Simulation summary

Calculations on monoclinic ScSr2SbO6 (P21/c, No. 14) with G0W0@r²SCAN, before the exciton yield a calculated G0W0 band gap without excitonic effects of 6.67 eV. With r²SCAN+rVV10, we obtain for YAg4Cd8 (I4/mmm) a bulk modulus of 82 GPa. Calculations on tetragonal MgAg2GeSe4 (I-4, No. 82) (elements: metals) with r2SCAN yield a formation energy E_f of the most favorable swap defect between two different elements of 0.27 eV. With HSE06, we obtain for brownmillerite Sr2In2O5 (Ima2) a calculated energy gap of 2.31 eV. Calculations on trigonal Cu2BaGeS4 (P3121, No. 152) with r²SCAN+rVV10 yield a ΔEf of -0.98 eV atom⁻¹. With r2SCAN, we obtain for trigonal TiYSbO6 (P-31c, No. 163) a total magnetic moment per atom of 0.00 μB/atom. With r²SCAN+U, we obtain for trigonal Ti2MnSr3O9 (P-3m1, No. 164) a volume of 11.6 A^3/atom. With r2SCAN, we obtain for the (201) face of monoclinic Ti4C3 (C2/m, No. 12) a surface energy per unit area of 2.48 J/m2. Calculations on the (110) face of tetragonal ordered AlSb0.5P0.5 (I-42d, No. 122) with r²SCAN+rVV10 yield a VBM depth below vacuum of 5.50 eV. With r2SCAN, we obtain for LiInGe2O6 (Pbca) an elastic shear modulus of 49 GPa and a tensile modulus of 124 GPa. Calculations on Ta3NbC4 (Pm-3m) with r2SCAN yield a crystal density of 12.74 g/cm³, an energy relative to competing phases of 10 meV per atom, a cohesion energy of 8.27 eV atom⁻¹ and a DOS at EF of 0.32 per eV per atom. With r2SCAN, we obtain for tetragonal CoBa2O4 (I4/mmm, No. 139) a total magnetic moment per atom of 0.00 μB/atom. With HSE06, we obtain for Mn3(BO3)2 (Pnnm) a largest atom-resolved magnetic moment of 4.26 μB, a volume magnetization μ0M of 0.00 T and a ferromagnetic stabilization energy relative to the lowest competing magnetic order of -26 meV per magnetic atom. With r²SCAN+rVV10, we obtain for the (10-1) surface of Ba3Al3N5 (P-1) a semilocal electron affinity χ = E_vac − EC of -0.28 eV and an ionization potential (semilocal DFT) of 1.78 eV. Calculations on Gd2Mo3O12 (C2/c) with r²SCAN+U yield an elongation of the crystal's equilibrium form of 1.331, a flatness of the equilibrium crystal habit of 1.13, a fractional area of the dominant set of symmetry-equivalent faces on the Wulff polyhedron of 36 %, an average surface energy γ_avg of the Wulff particle of 0.56 J/m2, a formation energy of a 5 nm nanoparticle of -2.541 eV atom⁻¹ and an ECS sphericity of 0.91. Calculations on tetragonal CdZr (P4/nmm, No. 129) with r2SCAN yield an elastic shear modulus of 34 GPa and a tensile modulus of 91 GPa. With HSE06, we obtain for triclinic Ga3ZnON3 (P1, No. 1) an n-type Fermi surface complexity factor Nv*K* from HSE06 of 1, a smallest principal electron effective mass (HSE06) of 0.21 m_0, a largest principal electron effective mass (HSE06) of 0.22 m_0, a min[E_CB2(k) − E_CB1(k)] for k near the CBM (HSE06) of 1.89 eV, an assured electron complexity factor (HSE06) of 1 and an assured m*_DOS,e (HSE06) of 0.21 m_0. With r²SCAN+rVV10, we obtain for cubic Zn4P6ON12 (I-43m, No. 217) a calculated energy gap of 3.48 eV. With r2SCAN, we obtain for LiNbO3-type ULiO3 a calculated energy gap of 1.58 eV. With r2SCAN, we obtain for the (0001) face of trigonal Al2Nb3TiC2 (P3m1, No. 156) a surface energy per unit area of 2.27 J/m2. With r2SCAN, we obtain for the (010) face of orthorhombic Hf3CP (Cmcm, No. 63) a workfunction of 4.36 eV. Calculations on a Rh-for-Sn substitution (RhSn) in orthorhombic Sn2ZnO5 (Cmcm, No. 63) with the study of a defect (r²SCAN, against HSE06's band edges) yield an energy of formation of the defect with the Fermi energy at the gap centre, in the growth limit that favours it of 0.82 eV and a defect formation energy E_f (most stable site, EF at mid-gap, growth conditions favoring the defect) of 0.82 eV. Calculations on the (100) face of monoclinic Bi5InHg2 (Cm, No. 8) with r²SCAN+rVV10 yield a surface energy per unit area of 0.45 J/m2. Calculations on the (103) face of tetragonal SnZnMgO4 (P4322, No. 95) with r2SCAN (remark: may be polar) yield a surface energy per unit area of 1.59 J/m2.